Task: estimate the r2SCAN result for Ta3CN2 in C2/m.
Answer: lattice constant a 10.08 Å, lattice constant b 4.374 Å, lattice constant c 6.298 Å, density 14.81 g/cm³, mean distance to the nearest neighbour 2.177 Å and β of the conventional cell 109.7 °